{"compound": "WO(OH)Cl2(a) → WOCl2(a) + OH(a) at the Si-terminated WSi2(112) surface, tetragonal polymorph", "method": "rev-vdW-DF2", "remark": "the surface itself rearranges", "W-O distance in the transition state (breaking bond) [Å]": 2.84, "magnitude of the transition state's imaginary frequency (rigid slab) [cm-1]": 91, "net Bader charge on the adsorbate in the transition state [e]": -2.21, "zero-point correction to the forward barrier [eV]": -0.03}
{"compound": "the reaction WO(OH)* → WO* + OH* on W(110)", "method": "rev-vdW-DF2", "W-O distance in the transition state (breaking bond) [Å]": 2.95, "magnitude of the transition state's imaginary frequency (rigid slab) [cm-1]": 191, "net Bader charge on the adsorbate in the transition state [e]": -1.08, "zero-point correction to the forward barrier [eV]": -0.01}